Calculated properties

Calculations on ScZr2Ag (Cm) with r2SCAN meta-GGA yield an abs. cross section per particle volume (small sphere in water, 400–700 nm) of 15 μm²/μm³ and an abs. cross section per particle volume (small sphere in water, 700–1350 nm) of 4.3 μm²/μm³.
With r2SCAN+rVV10, we obtain for RbLiPuS3 (Cmcm) a magnetic moment on the plutonium atom of 4.01 Bohr magnetons.
Calculations on K2ScNp3O12 (C2/m) with r2SCAN+U yield an atomic volume of 17.9 Å3/atom.
With r2SCAN meta-GGA, we obtain for NbWMo (#156) an EFG V_zz (Nb) of 2.33 ×10²¹ V/m², an asymmetry parameter of the electric field gradient at Nb of 0.00, a size of the Nb NMR quadrupolar coupling C_Q of 18.0 MHz, a Nb NQR frequency ν_NQR (highest line) of 3.00 MHz, an EFG V_zz (W) of -3.92 ×10²¹ V/m² and an asymmetry parameter of the electric field gradient at W of 0.00.
Calculations on Zr2Ag3Al2 (#65) with r2SCAN meta-GGA yield a size of the Al NMR quadrupolar coupling C_Q of 5.51 MHz and an Al NQR frequency ν_NQR (highest line) of 1.63 MHz.
Calculations on NbAu (P4/mmm) with r2SCAN meta-GGA yield a Nb 4d orbital occupancy per atom of 4.3, a centroid of the occupied Nb 4d PDOS (E_F = 0) of -2.27 eV, an Au 5d orbital occupancy per atom of 9.5 and a centroid of the occupied Au 5d PDOS (E_F = 0) of -5.40 eV.
With r2SCAN meta-GGA, we obtain for Mo3B2 (#127) a B–B nearest-neighbor distance of 1.91 Å and a nearest-neighbour Mo–B distance of 2.35 Å.
With HSE06 hybrid DFT, we obtain for NaAuNpSe3 (Cmcm) a calculated E_g of 1.23 eV.
With r2SCAN meta-GGA, we obtain for Rb3IrF7 (Cm) an electron mass parallel to the b-axis of 37 m_e.
Calculations on C10H11NTe (#2) with r2SCAN+rVV10 yield a VB1–VB2 splitting of 0.01 eV.
With HSE06 hybrid DFT, we obtain for Pu3As2O2 (C2/m) a calculated band gap in one spin channel of 1.61 eV.
Calculations on CaB4S7 (#31) with r2SCAN meta-GGA yield a calculated E_g of 3.09 eV.
With r2SCAN+rVV10, we obtain for InCrSe3 (Cmc21) a linear pressure coefficient of E_g of -69.0 meV/GPa, a calculated V(dE_g/dV) of 2.34 eV, a calculated volume deformation potential of the minimum direct band gap of 1.78 eV, a logarithmic derivative of the magnetic moment with respect to volume of 0.25 and a modulus of hydrostatic compression of 34.0 GPa.
Calculations on xenotime TbPO4 with r2SCAN meta-GGA yield an electron density-of-states effective mass of 4.0 m_e, an effective density of states for electrons at T = 300 K of 2e+20 cm⁻³, a gap to the next-higher conduction band of 0.06 eV, a m_h* of 3.2 m_e, an effective hole mass for density of states calculations of 4.3 m_e and a N_V (300 K) of 2.2e+20 cm⁻³.
Calculations on LaCuAu3 (#63) with r2SCAN meta-GGA yield a calculated energy gap including spin-orbit interaction of 0.00 eV.
Calculations on Zr3TaC4 (#221) with r2SCAN meta-GGA yield a Zr 4d PDOS at E_F (states/eV/Zr atom) of 0.19, a Ta 5d PDOS at E_F (states/eV/Ta atom) of 0.31 and a C 2p PDOS at E_F (states/eV/C atom) of 0.16.
Calculations on CaAc2InN (#123) with r2SCAN+rVV10 yield an E_f of -0.92 eV atom⁻¹.
With r2SCAN+rVV10 shifted to the HSE06 gap, we obtain for C10H8CdN6S2 (#64) an a-axis refractive index at 589 nm of 1.71, a refractive index n along [010] at λ = 589 nm of 1.83 and a refractive index for 589 nm light polarised parallel to the c-axis of 2.08.
Calculations on MgCuAs2 (#69) with r2SCAN meta-GGA yield an atomic volume of 18.0 Å3/atom.
With r2SCAN with spin–orbit coupling, we obtain for Na3SiO3(OH)·H2O (#14) an energy separation of the spin-split valence bands of 0.00 meV, a VB spin-splitting coefficient α of 0.00 eV Å, a spin-orbit-induced spin splitting in the conduction band of 0.00 meV and a conduction-band spin-splitting constant α of 0.00 eV Å.
With r2SCAN meta-GGA, we obtain for Rb3NaBe2F8 (#164) an electron density-of-states effective mass of 0.53 m_e, an effective density of states for electrons at T = 300 K of 9.5e+18 cm⁻³, a gap to the next-higher conduction band of 2.32 eV, a m_h* of 15 m_e, an effective hole mass for density of states calculations of 17 m_e and a N_V (300 K) of 1.8e+21 cm⁻³.
With r2SCAN+rVV10 shifted to the HSE06 gap, we obtain for (H3O)Cl (#160) a photon energy at which the direct absorption coefficient reaches 1 μm⁻¹ of 6.91 eV, a calculated onset energy in excess of the band gap E_g of 0.09 eV, a photon energy at which the direct absorption coefficient reaches 10 μm⁻¹ of 7.75 eV, a direct absorption coefficient at 589 nm of 0.00 per μm and a theoretical maximum power conversion efficiency of a 0.5 μm thick solar cell from direct absorption of 0.0 %.
With r2SCAN meta-GGA, we obtain for AgTeO4 (#2) an average Bader volume of Ag of 17.6 Å^3, an average Bader volume of Te of 8.7 Å^3 and an average Bader volume of O of 13.2 Å^3.
Calculations on TlFe2PdCl8 (#12) with r2SCAN+U+rVV10 yield an E_f of -0.92 eV atom⁻¹.